Calculated properties

MoCdInF6 (P312); PBEsol; elastic Debye temperature: 181.6 K
tetragonal AuCu2Zn (P4/mmm); HSE06; elastic Debye temperature: 267.7 K
trigonal SrCa2P2 (P-3m1); AM05; elastic Debye temperature: 319.7 K
hcp Pb (P63/mmc); PBEsol; elastic Debye temperature: 116.6 K [expt.: Pb (fcc, Fm-3m): Debye temperature 88 K]
Sc2Ni2Sn (Immm); PBEsol; elastic Debye temperature: 297.8 K
trigonal BaInP (P3m1); PBEsol; elastic Debye temperature: 218.7 K
Ta5Mo (Cmmm); EAM (force field); elastic Debye temperature: 277.3 K
cubic NiGaP (F-43m); AM05; elastic Debye temperature: 323.4 K